[r2SCAN meta-GGA] regular C-C bond with added O near the interface of SiO2 on the polar faces of 4H-SiC (model 4), 1.1 Å into the 4H-SiC from its (0001) silicon-face interface with SiO2 (interface 1) (remark: one site in one model; the passivant doesn't stay bonded at the defect; the defect moves or rebonds away from this site; includes a wider rearrangement of the stack; not checked against measurements): energy released on capture of an isolated oxygen atom from vacuum (EF − EV = 0 in 4H-SiC) = 5.43 eV